KBa5Ru2H12OF (#83) | DFT-r2SCAN | formation energy -1.0 eV/atom
Ag2CdBi (#25) | r2SCAN+rVV10 | formation energy 0.1 eV/atom
CsTiBO4 (#216) | DFT-r2SCAN | formation energy -2.8 eV/atom
LuInN2 (#166) | r2SCAN+rVV10 | formation energy -1.1 eV/atom